DFT results

DFT-r2SCAN gives Ca₂Ni₃ZnSi₄ (P-4m2) a PDOS(E_F) of calcium 3d orbitals per eV per atom of Ca of 0.34, a PDOS(E_F) of nickel 3d orbitals per eV per atom of Ni of 0.47, a PDOS(E_F) of zinc 3d orbitals per eV per atom of Zn of 0.022 and a PDOS(E_F) of silicon 3p orbitals per eV per atom of Si of 0.42. DFT-r2SCAN predicts that Mn3Pt4Au (Pmmm) has a PDOS(E_F) of manganese 3d orbitals per eV per atom of Mn of 0.089, a PDOS(E_F) of platinum 5d orbitals per eV per atom of Pt of 0.23 and a PDOS(E_F) of gold 5d orbitals per eV per atom of Au of 0.11. DFT-r2SCAN predicts that Ba3AlSn2O9 (P-3m1) has a PDOS(E_F) of barium 5d orbitals per eV per atom of Ba of 0.033, a PDOS(E_F) of aluminum 3p orbitals per eV per atom of Al of 0.007, a PDOS(E_F) of tin 5s orbitals per eV per atom of Sn of 0.00, a PDOS(E_F) of tin 5p orbitals per eV per atom of Sn of 0.013 and a PDOS(E_F) of oxygen 2p orbitals per eV per atom of O of 0.63. DFT-r2SCAN predicts that La₃Rh₂Ir (C2/m) has a PDOS(E_F) of lanthanum 5d orbitals per eV per atom of La of 0.39, a PDOS(E_F) of lanthanum 4f orbitals per eV per atom of La of 0.032, a PDOS(E_F) of rhodium 4d orbitals per eV per atom of Rh of 0.077 and a PDOS(E_F) of iridium 5d orbitals per eV per atom of Ir of 0.077. DFT-r2SCAN predicts that UPSe (P4/nmm) has a PDOS(E_F) of uranium 6d orbitals per eV per atom of U of 0.13, a PDOS(E_F) of uranium 5f orbitals per eV per atom of U of 1.50, a PDOS(E_F) of phosphorus 3p orbitals per eV per atom of P of 0.15 and a PDOS(E_F) of selenium 4p orbitals per eV per atom of Se of 0.068. DFT-r2SCAN gives Ir₂AuZn₄ (Cmmm) a PDOS(E_F) of iridium 5d orbitals per eV per atom of Ir of 0.47, a PDOS(E_F) of gold 5d orbitals per eV per atom of Au of 0.048 and a PDOS(E_F) of zinc 3d orbitals per eV per atom of Zn of 0.013. DFT-r2SCAN predicts that TaPt₆In (P4/mmm) has a PDOS(E_F) of tantalum 5d orbitals per eV per atom of Ta of 0.030, a PDOS(E_F) of platinum 5d orbitals per eV per atom of Pt of 0.16, a PDOS(E_F) of indium 5s orbitals per eV per atom of In of 0.007 and a PDOS(E_F) of indium 5p orbitals per eV per atom of In of 0.085. DFT-r2SCAN gives Pr4Ni7In8 (Cmmm) a PDOS(E_F) of praseodymium 5d orbitals per eV per atom of Pr of 0.57, a PDOS(E_F) of nickel 3d orbitals per eV per atom of Ni of 0.53, a PDOS(E_F) of indium 5s orbitals per eV per atom of In of 0.038 and a PDOS(E_F) of indium 5p orbitals per eV per atom of In of 0.33. DFT-r2SCAN predicts that MgAgAu₂Zn (P2₁/m) has a PDOS(E_F) of silver 4d orbitals per eV per atom of Ag of 0.034, a PDOS(E_F) of gold 5d orbitals per eV per atom of Au of 0.050 and a PDOS(E_F) of zinc 3d orbitals per eV per atom of Zn of 0.004. DFT-r2SCAN predicts that Nb₅Rh₆Pd (Immm) has a PDOS(E_F) of niobium 4d orbitals per eV per atom of Nb of 1.03, a PDOS(E_F) of rhodium 4d orbitals per eV per atom of Rh of 0.61 and a PDOS(E_F) of palladium 4d orbitals per eV per atom of Pd of 0.65. DFT-r2SCAN predicts that Sr₂Pt₃Au₄ (Fmmm) has a PDOS(E_F) of strontium 4d orbitals per eV per atom of Sr of 0.20, a PDOS(E_F) of platinum 5d orbitals per eV per atom of Pt of 0.33 and a PDOS(E_F) of gold 5d orbitals per eV per atom of Au of 0.059. DFT-r2SCAN predicts that WRh₃Zn₂ (P4/mmm) has a PDOS(E_F) of tungsten 5d orbitals per eV per atom of W of 0.80, a PDOS(E_F) of rhodium 4d orbitals per eV per atom of Rh of 0.61 and a PDOS(E_F) of zinc 3d orbitals per eV per atom of Zn of 0.021. r2SCAN+rVV10 gives Fr₃Sb (P6₃/mmc) a PDOS(E_F) of antimony 5s orbitals per eV per atom of Sb of 0.00 and a PDOS(E_F) of antimony 5p orbitals per eV per atom of Sb of 0.24. DFT-r2SCAN gives ZrTi₆Mo₂ (P-3m1) a PDOS(E_F) of zirconium 4d orbitals per eV per atom of Zr of 0.60, a PDOS(E_F) of titanium 3d orbitals per eV per atom of Ti of 1.14 and a PDOS(E_F) of molybdenum 4d orbitals per eV per atom of Mo of 0.65. r2SCAN+rVV10 gives Th₅GeSb₄ (I4/m) a PDOS(E_F) of thorium 6d orbitals per eV per atom of Th of 0.76, a PDOS(E_F) of thorium 5f orbitals per eV per atom of Th of 0.37, a PDOS(E_F) of germanium 4s orbitals per eV per atom of Ge of 0.006, a PDOS(E_F) of germanium 4p orbitals per eV per atom of Ge of 0.12, a PDOS(E_F) of antimony 5s orbitals per eV per atom of Sb of 0.006 and a PDOS(E_F) of antimony 5p orbitals per eV per atom of Sb of 0.11. DFT-r2SCAN predicts that Ta₂WGe₆ (C222) has a PDOS(E_F) of tantalum 5d orbitals per eV per atom of Ta of 0.56, a PDOS(E_F) of tungsten 5d orbitals per eV per atom of W of 0.55, a PDOS(E_F) of germanium 4s orbitals per eV per atom of Ge of 0.018 and a PDOS(E_F) of germanium 4p orbitals per eV per atom of Ge of 0.072. DFT-r2SCAN predicts that MgAg₂Sb (I4/mmm) has a PDOS(E_F) of silver 4d orbitals per eV per atom of Ag of 0.033, a PDOS(E_F) of antimony 5s orbitals per eV per atom of Sb of 0.044 and a PDOS(E_F) of antimony 5p orbitals per eV per atom of Sb of 0.34. DFT-r2SCAN predicts that full-Heusler Mn₂TiSi has a PDOS(E_F) of manganese 3d orbitals per eV per atom of Mn of 1.10, a PDOS(E_F) of titanium 3d orbitals per eV per atom of Ti of 0.12 and a PDOS(E_F) of silicon 3p orbitals per eV per atom of Si of 0.021. DFT-r2SCAN predicts that Ni₃Ge₂ (Pmma) has a PDOS(E_F) of nickel 3d orbitals per eV per atom of Ni of 0.60, a PDOS(E_F) of germanium 4s orbitals per eV per atom of Ge of 0.036 and a PDOS(E_F) of germanium 4p orbitals per eV per atom of Ge of 0.31. DFT-r2SCAN gives Hf₂MnAl₃ (P6₃/mmc) a PDOS(E_F) of hafnium 5d orbitals per eV per atom of Hf of 0.81, a PDOS(E_F) of manganese 3d orbitals per eV per atom of Mn of 0.58 and a PDOS(E_F) of aluminum 3p orbitals per eV per atom of Al of 0.11. DFT-r2SCAN gives SrMg₃Rh (Pm-3m) a PDOS(E_F) of strontium 4d orbitals per eV per atom of Sr of 1.00 and a PDOS(E_F) of rhodium 4d orbitals per eV per atom of Rh of 0.25. DFT-r2SCAN gives Pd3PtCu12 (P4/mmm) a PDOS(E_F) of palladium 4d orbitals per eV per atom of Pd of 0.17, a PDOS(E_F) of platinum 5d orbitals per eV per atom of Pt of 0.26 and a PDOS(E_F) of copper 3d orbitals per eV per atom of Cu of 0.18. DFT-r2SCAN predicts that LaPd3Ge2 (C2/m) has a PDOS(E_F) of lanthanum 5d orbitals per eV per atom of La of 0.54, a PDOS(E_F) of lanthanum 4f orbitals per eV per atom of La of 0.075, a PDOS(E_F) of palladium 4d orbitals per eV per atom of Pd of 0.28, a PDOS(E_F) of germanium 4s orbitals per eV per atom of Ge of 0.030 and a PDOS(E_F) of germanium 4p orbitals per eV per atom of Ge of 0.47. DFT-r2SCAN gives CaNi₆Ga₄ (P-6m2) a PDOS(E_F) of calcium 3d orbitals per eV per atom of Ca of 0.30, a PDOS(E_F) of nickel 3d orbitals per eV per atom of Ni of 0.51, a PDOS(E_F) of gallium 4s orbitals per eV per atom of Ga of 0.049 and a PDOS(E_F) of gallium 4p orbitals per eV per atom of Ga of 0.30.